First-principles data

SrZnV(PO4)2 (P-1) was studied in r2SCAN+U, where its phonon mean free path at 50% cumulative lattice thermal conductivity at 300 K (BTE, r2SCAN+U) equals 40.4 nm and its four-phonon contribution to the total scattering rate of heat-carrying phonons at 300 K (BTE, r2SCAN+U) equals 7.0 %.
Within r2SCAN+rVV10, Cu₃In₃O₈ (P2₁/c, monoclinic) is found to have a modulus of elasticity in shear of 56 GPa and a Young's modulus of 149 GPa.
The (101̄7) face of Ba₃Y₄O₉ (R3, rhombohedral) was studied in DFT (r2SCAN), where its surface energy σ equals 1.07 J m⁻².
SrCaGe (Pnma, orthorhombic) was studied in r2SCAN with independent particles and HSE06's gap, at long wavelengths, where its IPA birefringence Δn(0) in the static limit equals 0.029 and its independent-particle refractive index in the long-wavelength limit equals 3.55.